Q: What does rev-vdW-DF2 give for ordered Sn<sub>0.4</sub>Ge<sub>0.6</sub>Se<sub>0.2</sub>Te<sub>0.8</sub> (R3m) (remark: doubtful: it includes the strain energy of another functional's geometry)?
A: The formation energy is -0.23 eV/atom.